Computed values

| crystal | theory | remark | hole barrier from the film into the substrate [eV] | electron barrier from the substrate into the film [eV] |
|---|---|---|---|---|
| InSe (0001) [P63/mmc]/NaTmS2 (0001) [R-3m] junction | r2SCAN+rVV10 with HSE06 band edges | 4f levels left out | -1.21 | -3.25 |